Simulation summary

With DFT-PBEsol, we obtain for CoZnTe₂ (cobalt zinc telluride) (P4̄m2) ((001) in-plane biaxial strain of +1.5%) a lattice strain Δd/d0 of the (001) planes of -1.926 %. With DFT-PBEsol, we obtain for MnFePtPd intermetallic (Pmmm) (remark: not the ground state) a heat of formation of -0.11 eV atom⁻¹. Calculations on MgZnTe₂ (magnesium zinc telluride) (R3m) with vdW-DF-cx yield an average volume per atom of 31.9 Å³ per atom. With DFT-PBE, we obtain for P2 Te1 (P6₃/mmc) a lowest zone-center optical phonon frequency (negative if imaginary) of -94.24 cm^-1. Calculations on Ta₂O₅ (tantalum oxide) (Pmmn) with SCAN yield a computed VBM–CBM gap of 2.59 eV. Measurements on Ta2O5 (phase not stated) find a band gap of 4.1 eV (approximate value). With DFT-HSE06, we obtain for MgO (magnesium oxide) (Fm3̄m) a computed smallest valence-to-conduction band gap at the same k-point of 6.480 eV. In experiments on MgO (Fm-3m), the band gap is 7.77 eV. With DFT-PBE, we obtain for Cs₆MnSb₃ (cesium manganese antimonide) (P2₁/m) an average volume per atom of 46.8 Å³ per atom. With DFT-PBE, we obtain for Li₂TaNbO₆ (lithium tantalum niobium oxide) (R3) ((0001) in-plane biaxial strain of -0.75%) a lattice strain Δd/d0 of the (0001) planes of 0.218 %.